Computed values

V(C₅H₅)₂F(s), molecular crystal, space group P2/c, 4 formula units per primitive cell
functional: rev-vdW-DF2
remark: this method missed its lab check on differences between like compounds
ΔZPE of sublimation: -4.2 kJ mol⁻¹

solid C3H9BF3P (SMILES C[P+](C)(C)[B-](F)(F)F), molecular crystal, space group P21/m, 2 formula units per primitive cell
functional: rev-vdW-DF2
remark: this method missed its lab check on differences between like compounds
ΔZPE of sublimation: -6.2 kJ mol⁻¹

solid Cr(C8H10O2)(CO)3 (C8H10O2 has SMILES COc1cccc(OC)c1), molecular crystal, space group Pnma, 8 formula units per primitive cell
functional: rev-vdW-DF2
remark: this method missed its lab check on differences between like compounds; the volume may be wrong, to judge by measurements
ΔZPE of sublimation: -4.4 kJ mol⁻¹

the sublimation 1/2 In2(C4H7O3)2(Me)4(s) → InC6H13O3(g) (C4H7O3 has SMILES COC(=O)C(C)[O-]), molecular crystal, space group P1, 1 formula unit per primitive cell
functional: rev-vdW-DF2
remark: this method missed its lab check on differences between like compounds
ΔZPE of sublimation: -4.1 kJ mol⁻¹